| crystal | symmetry | method | remark | result |
|---|---|---|---|---|
| Cu2WSe4 | I-42m | HSE06 | - | theoretical energy gap 2.0 eV |
| LiZn2Cl5 | P21 | r2SCAN+rVV10 | without LO-TO splitting | ω_max(Γ) 418 cm^-1 |
| Hg3ZrTe2Br6 | P21/c | r2SCAN+rVV10 | - | ρ 6.21 g/cm3; signed distance to the hull of all other phases (positive above) -22 meV/atom; cohesive energy (E_coh) 2.76 eV atom⁻¹ |
| lithium hafnium chloride (Li2HfCl6) | R-3, #148 | r2SCAN+D4 | - | mean atomic volume 23 Å³/atom |